Simulation summary

| Formula | Space group | Case | Method | Result |
|---|---|---|---|---|
| ordered W0.5Mo0.5 | No. 74 | +1.2% [010] uniaxial strain | PBEsol | lattice constant a 3.137 Å; lattice constant b 4.500 Å; lattice constant c 8.844 Å; density 14.88 g/cm³; mean distance to the nearest neighbour 2.710 Å; shortest distance from W to its first shell of neighbours 2.710 Å |
| RbK2VO4 | No. 2 | - | PBE+U | lattice constant a 6.308 Å; lattice constant b 6.317 Å; lattice constant c 8.043 Å |
| Ge2CO6 | No. 5 | - | PBEsol | lattice constant a 7.688 Å; lattice constant b 4.941 Å; lattice constant c 5.276 Å; density 4.197 g/cm³; mean distance to the nearest neighbour 1.547 Å; β of the conventional cell 90.23 ° |
| In2NiSn | No. 156 | at 4 GPa | PBE | lattice constant a 3.300 Å; lattice constant c 9.000 Å; density 7.962 g/cm³; mean distance to the nearest neighbour 2.777 Å; shortest distance from In to its first shell of neighbours 2.647 Å; longest distance from In to its first shell of neighbours 3.340 Å |